Calculated properties

When SnGe₂(0 1 0) (space group Imm2, No. 44) (H-terminated 19.3 Å slab) is calculated with DFT (PBE) (remark: doubtful), the density of states within about 0.2 eV of the Fermi level is 0.018 states/eV per atom. When neutral Se_Sb (site 3 of 3) in BiSb₃Se₂Te₄ (space group Cm, No. 8) (cell size N_atoms = 30) is calculated with PBE+D3(BJ) (remark: doubtful), the net spin moment of the cell is 0.101 μB and the largest spin moment on one atom is 0.020 μB. We ran PET-MAD-S 1.6 (machine-learned potential) on neutral Liᵢ in Sm-type Li (relative to the pure elements, supercell of 48 atoms) and found that its formation energy is 0.73 eV. We ran PBE+D3 on Sn₄P₃(101̄1) (space group R3̄m, No. 166) (3.5 Å thick) (remark: doubtful) and found that its density of states within about 0.2 eV of the Fermi level is 0.307 states/eV per atom. When a sheet of α-As (4-layer slab) is calculated with r2SCAN+D3(BJ), the cleavage energy is 0.54 J/m². We ran SCAN on Sb₂ScFeO₆ (space group R3m, No. 160) (remark: not the ground state; doubtful: it includes the strain energy of another functional's geometry) and found that its formation energy is -2.05 eV per atom. When the (11-20) surface of TlBiSeTe (space group R3m) (8.7 Å film) is calculated with DFT (PBEsol), the ionization potential is 4.62 eV. When SrSnS₃(0 1 0) (space group Pnma, No. 62) (5.8 Å thick) is calculated with DFT (PBE), the theoretical smallest direct gap is 1.642 eV. When the (001) surface of W2MoSi6 (space group C2/m) (13.4 Å film) is calculated with MACE-MPA-0 (machine-learned potential), the surface energy is 2.61 J/m². When MgAl2Si2 (space group P-3m1) is calculated with PET-OMat-S (machine-learned potential), the formation energy is 0.00 eV per atom. We ran DFT-LDA on SeS (space group P2, No. 3) and found that its mean electron effective mass is 0.17 electron masses. We ran PBE+D3(BJ) on a sheet of WMoSe4 (space group Pmmn) (2 layers) and found that its electron affinity is 3.84 eV. We ran DFT-LDA on HfSeS (space group P3m1) and found that its theoretical band gap is 0.44 eV. When a sheet of β-GaS (space group P63/mmc) (1 layer) is calculated with DFT-LDA, the electron affinity is 4.13 eV. We ran DFT-LDA on a sheet of SnPtS₄ (space group C2/m, No. 12) (1 ML) and found that its ionization potential is 6.25 eV. When NaLiAsPN₄(1 0 0) (space group I4̄, No. 82) (9.9 Å thick) is calculated with DFT (PBEsol), the electron affinity is 3.24 eV.